- amorphous Al₂O₃ with 7.2×10¹⁴ OH/cm², dicarbonyl(methylcyclopentadienyl)(nitrosyl)molybdenum adsorbed, lateral cell area: 1.11 nm²: HSE06-D3(BJ)//r2SCAN+rVV10 (remark: not checked against measurements; one patch of a glass that a learned potential made; the slab has a lower form) non-dissociative adsorption energy (negative if bound) -1.19 eV
- pseudomorphic platinum on TiN(111) with a complete oxygen monolayer in the next nitrogen sites: r2SCAN+rVV10 (remark: this method missed its lab check on wetting; an idealized termination) wetting energy per atom for monolayer 1 (relative to unstrained bulk metal, negative if wetting is favorable) 1.94 eV, incremental formation energy per atom of layer 2 vs. unstrained bulk metal 0.08 eV, incremental formation energy per atom of layer 3 vs. unstrained bulk metal 0.07 eV, change in surface energy on adding the first monolayer, relative to the bulk metal 4.03 J/m², E_b(1 ML) = (E_slab + N E_atom − E_ML/slab)/N 4.17 eV
- gas-phase electron-impact dissociative ionization e + HCHO → HCO⁺ + H + 2e: ωB97M-V//ωB97X-D3(BJ) (remark: not checked against measurements) 0 K thermochemical limit for the reaction 11.90 eV
- an O vacancy with added 2 H near the interface of amorphous Al2O3 on amorphous InGaZn4O7, 0.7 Å into the amorphous Al2O3 from interface 1: HISS (remark: one site in one model; the passivant doesn't stay bonded at the defect; includes a wider rearrangement of the stack; the same calculation in HSE06 missed its lab check) (+4/+2) charge transition level above the a-InGaZn₄O₇ VBM 3.24 eV
- wurtzite-structure GaN with 33.3% of its cation sites occupied by Sc, (0001)-oriented film at -3% biaxial strain, single Ga₃₂Sc₁₆N₄₈ special quasirandom structure: r2SCAN+rVV10 crystal density 5.287 g/cm³, effective polar phonon frequency normal to the c axis 566 cm-1, effective polar phonon frequency along the c axis 522 cm-1
- single Ag atom on freestanding monolayer 1H-TaS₂ with an O_S substitutional defect in the upper face, adsorbed from above: rev-vdW-DF2 Bader charge of Ag 0.53 e, Hirshfeld magnetic moment of Ag 0.00 Bohr magnetons, total magnetic moment 0 Bohr magnetons, d_min(Ag–S) 2.52 Å, d_min(Ag–Ta) 3.08 Å
- aqueous species VF₃(H₂O)₃⁺, S = 1/2 state in an octahedral environment: ωB97M-V/SMD//B3LYP-D4 with no outer waters energy of the highest occupied molecular orbital -11.794 eV, energy of the lowest unoccupied molecular orbital (which may be diffuse) -2.100 eV, continuum solvation energy -350.7 kJ mol⁻¹, dipole moment (origin at the center of mass) 8.09 D
- Ca-substituted Pbca Hf₀.₅Zr₀.₅O₂ (antipolar orthorhombic), Ca/(all cations) = 3.12%, compensating O vacancy site fraction = 1.56%, coherent with the (111) plane of the polar phase at -2% biaxial strain, in its own most stable orientation, one SQS supercell (Zr₁₆Hf₁₅CaO₆₃): DFT (r2SCAN) (remark: not checked against measurements) energy difference from the polar Pca2_1 film, E − E_film(Pca2_1) -18.6 meV per formula unit
- amorphous SiO2 with 4.1 OH per nm², reaction O-H* + AlEt3 → O-AlEt2* + C2H6 (AlEt3 = triethylaluminium), 1.45 nm² cell: rev-vdW-DF2//r2SCAN+rVV10 (remark: not checked against measurements; one patch of a glass that a learned potential made; the slab has a lower form) reaction energy from the separated reactants to the adsorbed products -2.79 eV, net reaction energy with reactants and products at infinite separation -2.56 eV, ΔE_des (gaseous product) 0.23 eV
- tetragonal P42/nmc ZrO₂ co-doped with Y on 3.12% of cation sites and F on 1.56% of anion sites, zero pressure, one Zr₃₁YO₆₃F SQS: HSE06 on r2SCAN+rVV10 geometries (remark: not checked against measurements) computed E_g (counting any defect levels) 5.7 eV
- Ne + K system (two neutral atoms in free space), lowest state found, head-on (180° c.m. scattering), c.m. energies: scalar-relativistic r2SCAN (remark: not checked against measurements) minimum internuclear distance at a collision energy of 1 eV 2.014 Å, minimum internuclear distance at a collision energy of 3 eV 1.750 Å, minimum internuclear distance at a collision energy of 10 eV 1.451 Å, minimum internuclear distance at a collision energy of 30 eV 1.148 Å, minimum internuclear distance at a collision energy of 100 eV 0.812 Å, minimum internuclear distance at a collision energy of 300 eV 0.593 Å
- Cu (space group Fm3̄m), step edge parallel to [010] between (100) terraces, vicinal (501), 8.9 Å terraces, step height 1 ML, no reconstruction, Cu site with CN = 6 for r_cut = 3.03 Å: DFT (PBEsol) atomic shift from the bulk-truncated position perpendicular to the vicinal plane (positive toward the vacuum) -0.13 Å, average change from bulk in the lengths of bonds to neighboring atoms -2.7 %, centre of gravity of the occupied d states referenced to the Fermi energy -2.30 eV
- gas-phase reaction SiMe2(OMe)2 + NH3 → SiMe(NH2)(OMe)2 + CH4: PBE0-D3(BJ) (remark: not checked against measurements; the barrier from the reactants' complex may be much higher) one-step barrier height in enthalpy at 298 K with respect to the free reactants 190.4 kJ mol⁻¹, entropy change from separated reactants to the transition state of one step (298 K, 1 bar) -158 J/(mol K)
- bare (111)-oriented iridium surface, ordered monolayer of the thiol C4H10S (R-SH → RS* + ½ H2, R = butyl), packing density 5.24 molecules/nm², 1 per supercell: optB88-vdW on rev-vdW-DF2 geometries (remark: this kind of calculation missed its lab check; such changes were mostly too negative; noisy by about 0.05 eV) work function shift relative to the uncoated surface -2.28 eV
- gas-phase dissociation AlH2(OEt) → AlH(OEt) + H: ωB97M-V//ωB97X-D3(BJ) (remark: not checked against measurements) bond dissociation energy (BDE) at 0 K 3.65 eV
- the gas-phase dissociative ionization e⁻ + InH2(NHtBu) → InH2⁺ + NHtBu + 2 e⁻: CCSD(T)//ωB97X-D3(BJ) (remark: not checked against measurements) 0 K thermochemical limit for the reaction 9.80 eV
- the reaction Al(N(CH3)2)F* → AlF* + N(CH3)2* on Al/Co-terminated CoAl(110): rev-vdW-DF2 (remark: this method missed its lab check) E_TS − E_IS, with the adsorbed reactant as initial state 0.52 eV
- gas-phase reaction AuMe3(PMe3) + HF → AuMe2F(PMe3) + CH4: transition-state theory on r2SCAN-D4//PBE0-D3(BJ) (remark: not checked against measurements; the barrier from the reactants' complex may be much higher) log10 of the pseudo-first-order rate coefficient (s⁻¹) at 200 °C under 100 Pa of the co-reactant -2.1, log10 of the pseudo-first-order rate coefficient (s⁻¹) at 300 °C under 100 Pa of the co-reactant -1.2, log10 of the pseudo-first-order rate coefficient (s⁻¹) at 400 °C under 100 Pa of the co-reactant -0.6
- the gas-phase reaction SiH3(NEt2) + NH3 → SiH2(NH2)(NEt2) + H2: transition-state theory on CCSD(T)//PBE0-D3(BJ) (remark: not checked against measurements; the barrier from the reactants' complex may be much higher) log10 of the pseudo-first-order rate coefficient (s⁻¹) at 200 °C under 100 Pa of the co-reactant -15.2, log10 of the pseudo-first-order rate coefficient (s⁻¹) at 300 °C under 100 Pa of the co-reactant -12.2, log10 of the pseudo-first-order rate coefficient (s⁻¹) at 400 °C under 100 Pa of the co-reactant -10.1
- P impurity at the Σ9 (114)[11̄0] symmetric tilt grain boundary in face-centered cubic Rh, 1 solute atom per 1.23 nm²: DFT (r2SCAN) (remark: only its sign was checked against measurements; the host has moments that may be an artifact; the fracture surfaces are metastable) free-surface minus interface segregation energy per solute atom (Rice-Wang, negative = embrittling), with the most stable site on either fracture surface -1.65 eV, Δ(2γ_int), solute at its most stable site on either fracture surface -0.22 J/m²
- ZnO:Sn (P6₃mc) with [Sn] = 5.9×10²⁰ cm⁻³ (1.39% of Zn sites), neutral dopants in a periodic supercell, undoped r2SCAN lattice parameters: DFT (r2SCAN) (remark: not checked against measurements) average linear lattice strain if the cell were allowed to relax 0.230 %, relative change in lattice parameter c on relaxing the cell 0.341 %, lattice strain perpendicular to the c axis upon cell relaxation 0.175 %, linear lattice strain per unit dopant concentration 3.92 Å^3, computed strain-induced band-gap shift (dopant lattice strain only) -0.012 eV
- a free-standing (010) film of 6 cation layers cut from polar orthorhombic (Pca21) HfO2, polar axis c, with 1 × (O replaced by 2 F) on each face per 26 Å² cell: HSE06 on r2SCAN+rVV10 geometries (remark: not checked against measurements; the k-mesh can miss a band edge) electron affinity measured from the bulk E_C to the mean of the two surface vacuum levels 3.75 eV
- ZnO, Ag incorporated on the Zn sublattice next to a Zn self-interstitial, charge +1, atom: Zn with 4 O at 1.88 to 2.07 Å, 1 Ag at 2.40 Å and 3 Zn at 2.61 to 2.70 Å, part of the defect: r2SCAN ΔSCF (remark: such values missed their lab check, which had only other elements) Zn 2p binding energy shift with respect to the pristine bulk 1.13 eV, Zn 2p initial-state CLS vs. defect-free bulk 1.43 eV, ΔE_B(Zn 2p) due to final-state effects (vs. the pristine host) -0.30 eV
- an interstitial H2 molecule in amorphous In-Ga-Zn oxide (In:Ga:Zn = 3:1:1), mean over sites beside voids, Fermi level at the conduction band minimum, against H2 gas: HISS (remark: a learned potential made the glass; not checked against measurements) ΔE_f of undissociated H₂ in the 0 charge state 0.16 eV